aqueous cleavage of the Si-O bond of Si(C2H5)(OH)2-OSiH3 (a cluster model of a low-k film or a silane's monolayer) by water, 3 further explicit waters, in pure water, associative path by LC-ωPBE-D3(BJ)/SMD//B3LYP-D4 (remark: this method missed its lab check) → activation free energy at 25 °C (largest rise from the reactants or any earlier minimum) 111.0 kJ mol⁻¹, log10 of the pseudo-first-order Eyring rate constant per bond in s⁻¹ at 25 °C in pure water -6.7
CH3C(O)CHC(O)CO adsorbed on Cu(111) by r2SCAN+rVV10//rev-vdW-DF2 (remark: the same calculation in rev-vdW-DF2 missed its lab check) → formation energy w.r.t. CH₄(g) + H₂O(g) + H₂(g) 7.97 eV
surface reaction MoO(NH)Cl₃(ads) → MoO(NH)Cl₂(ads) + Cl(ads) on the Mo/N-terminated (001) plane of β-Mo₂N by harmonic transition-state theory on RPBE//rev-vdW-DF2 → log10(k1/s⁻¹), forward step, T = 200 °C 12.1, log10(k1/s⁻¹), forward step, T = 300 °C 12.3, log10(k1/s⁻¹), forward step, T = 400 °C 12.3, log10 of the backward rate constant in site⁻¹ s⁻¹ at 300 °C and unit coverages 5.6
gas-phase dissociation Ta(NMe2)2 → Ta(NMe2) + NMe2 by PBE0-D3(BJ)//ωB97X-D3(BJ) (remark: not checked against measurements) → bond dissociation energy D_0 3.83 eV
c-boron nitride, interstitial carbon atom, charge +1, 1 unpaired electron, no free-carrier scattering, 1e20 defects/cm³ by r2SCAN + T-matrix and Boltzmann transport (remark: this method missed its lab check on dopants that give free carriers; the defect's scattering is probably a little low; leaves out scattering by the defect's spin or reorientation) → mean defect scattering rate of 3 THz phonons 0.31 ns⁻¹, mean defect scattering rate of 4 THz phonons 1.1 ns⁻¹, mean defect scattering rate of 6 THz phonons 8.0 ns⁻¹, mean defect scattering rate of 8 THz phonons 45 ns⁻¹, mean defect scattering rate of 12 THz phonons 210 ns⁻¹, mean defect scattering rate of 16 THz phonons 150 ns⁻¹
gaseous CrCl4 by ωB97M-V//PBE0-D3(BJ) → energy of the BS singlet above the triplet 57.2 kJ mol⁻¹
vacant O site at the 180° domain wall lying in the (100) plane of the polar o-phase (Pca2₁) of Hf₀.₅Zr₀.₅O₂, with the tetragonal pattern kept and the polar layers in register, cations ordered in planes that alternate along c, charge +2, defect at (0.25, 0.75, 0.25) of the non-polar parent's cell, 3-fold O site, one defect per 51 Å² of wall, wall moving with oxygen staying in its cation tetrahedron by PBEsol on r2SCAN+rVV10 geometries (remark: not checked against measurements; depends on the cell's width) → domain-wall motion barrier without the defect, for the same wall area 0.294 eV
amorphous Al₂O₃ with a surface fluorine density of 7.2 nm⁻², surface O atom (bonded to Mo of the adsorbate; 1.6 Å above the adsorbate-free surface's top heavy atom) beside reacted MoF6 (turned into F6MoO (with O from the slab, on Al)), coverage 0.90 per nm² by HSE06 ΔSCF on r2SCAN+rVV10 geometries (remark: its lab check passed, but had no case like this; one small patch, and a learned potential made the glass; the surface is metastable, as it has a lower form; other products may be lower; less sure, as electrons probably drifted into a level that the hole pulls down) → O 1s binding energy (referenced to the vacuum level of the adsorbate-free surface, calibrated to one measured line) 539.88 eV, O 1s core-level shift with respect to the substrate line 2.16 eV